{"compound": "rock salt ScN", "system": "C(N), substituted fraction x = 1/16", "method": "HSE", "calculated gap between filled and empty levels [eV]": 0.000}
{"compound": "ordered SnS0.5Se0.5", "space_group": "#166", "method": "RPBE", "calculated gap between filled and empty levels [eV]": 0.090}
{"compound": "rhombohedral GeTe", "system": "ε_biaxial = -1.6%, strain plane (0001)", "method": "WC", "calculated gap between filled and empty levels [eV]": 0.158}
{"compound": "Ge2Si", "space_group": "#8", "system": "neutral V(Ge) (next to 1 Ge and 3 Si), 30-atom supercell", "method": "GGA-PBE", "calculated gap between filled and empty levels [eV]": 0.000}
{"compound": "TiSiC2", "space_group": "#8", "system": "As(C) (site 3 of 10), substituted fraction x = 1/20", "method": "HSEsol", "calculated gap between filled and empty levels [eV]": 0.628, "net spin moment of the cell [μB]": 1, "largest spin moment on one atom [μB]": 0.112}
{"compound": "BSbO4", "space_group": "#82", "system": "neutral V(Sb), 24-atom supercell", "method": "HSE", "calculated gap between filled and empty levels [eV]": 0.321, "net spin moment of the cell [μB]": 5, "largest spin moment on one atom [μB]": 1.064}
{"compound": "ordered In0.5Al0.5As", "space_group": "#160", "system": "Sn(As) (next to 1 Al and 3 In), 25% Sn doping", "method": "HSE", "calculated gap between filled and empty levels [eV]": 0.000}
{"compound": "ordered IrCl1.5Br1.5", "space_group": "#6", "system": "Se(Cl) (site 6 of 6), substituted fraction x = 1/12", "method": "r2SCAN+rVV10", "calculated gap between filled and empty levels [eV]": 0.800}
{"compound": "InAs", "system": "Ge(As), 25% Ge doping", "method": "HSE03", "calculated gap between filled and empty levels [eV]": 0.000}
{"compound": "In3GaP3As", "space_group": "#160", "method": "GGA-PBEsol", "calculated gap between filled and empty levels [eV]": 0.085}
{"compound": "RuAl2", "space_group": "#70", "system": "Zn(Al), substituted fraction x = 1/16", "method": "WC", "calculated gap between filled and empty levels [eV]": 0.000}
{"compound": "Hf3Si3P8", "space_group": "#5", "system": "neutral V(P) (site 4 of 4), 28-atom supercell", "method": "GGA-PBEsol", "calculated gap between filled and empty levels [eV]": 0.000}
{"compound": "CuCo4AlSe8", "space_group": "#216", "system": "As(Se) (next to 3 Co and 1 Cu), 6.25% As doping", "method": "GGA-PBE", "remark": "doubtful: the moment doesn't fit the electron count, so bands are partly filled on this k-mesh", "calculated gap between filled and empty levels [eV]": 0.000}
{"compound": "PbSnSeTe", "space_group": "#160", "system": "Bi(Te), substituted fraction x = 1/7", "method": "RPBE", "remark": "doubtful: the cells may differ in a second way, such as a distortion that only some of them made, so their differences needn't come from the stated change", "calculated gap between filled and empty levels [eV]": 0.000}
{"compound": "wurtzite CdO", "system": "Al(Cd), substituted fraction x = 1/18", "method": "GGA-PBE", "calculated gap between filled and empty levels [eV]": 0.000}
{"compound": "Ge", "space_group": "#164", "method": "GGA-PBEsol", "calculated gap between filled and empty levels [eV]": 0.000}
{"compound": "HfSnS2Se2", "space_group": "#8", "system": "Cl(Se) (site 3 of 3), 25% Cl doping", "method": "GGA-PBE", "calculated gap between filled and empty levels [eV]": 0.000}
{"compound": "GeSi4", "space_group": "R-3m", "system": "Mg substituting for Si (site 4 of 4), 12.5% Mg", "method": "GGA-PBEsol", "calculated gap between filled and empty levels [eV]": 0.000}
{"compound": "8H-SiC", "system": "P(C) (site 2 of 4), 12.5% P doping", "method": "HSE", "calculated gap between filled and empty levels [eV]": 0.000}
{"compound": "TiS2", "space_group": "I41/amd", "method": "rSCAN", "calculated gap between filled and empty levels [eV]": 0.000}
{"compound": "ordered PbS0.5Se0.5", "space_group": "#123", "system": "I(Se), 10% I doping", "method": "GGA-PBEsol", "calculated gap between filled and empty levels [eV]": 0.000}
{"compound": "GaAs", "space_group": "#156", "method": "GGA-PBE", "calculated gap between filled and empty levels [eV]": 0.145}
{"compound": "Ga2NP", "space_group": "P3m1", "method": "HSE", "remark": "doubtful: the k-points may have missed a band edge, or a crossing of bands", "calculated gap between filled and empty levels [eV]": 0.190}
{"compound": "WMoS2Te2", "space_group": "#8", "system": "Sb(Mo), substituted fraction x = 1/6", "method": "r2SCAN+D3(BJ)", "calculated gap between filled and empty levels [eV]": 0.000}